DFT results

We ran DD-r²SCAN on P on C's site next to interstitial C in 4H-SiC in P63mc (on the quasi-cubic site of C, net spin 1 μB at charge +2 and 0 μB at charge +1, in a metastable form at charge +1) (remark: the pair isn't bound at some charges; such values missed their lab check) and found that its emission FWHM at 0 K for electron capture in charge state +2 is 0.33 eV and its luminescence band width at 0 K for capture of a hole by the defect with charge +1 is 0.45 eV.
We ran DD-r²SCAN on the Li$_{i}$-Pt$_{Si}$ associate in Si (total spin moment of 1 μB in the 0 charge state and 2 μB in the -1 charge state) (remark: the spin is unsure; such values missed their lab check) and found that its emission FWHM at 0 K for electron capture in charge state 0 is 0.11 eV and its luminescence band width at 0 K for capture of a hole by the defect with charge -1 is 0.08 eV.